Calculated properties

V5C2(001) surface (C2/m) by DFT (r2SCAN) → electron work function 4.39 eV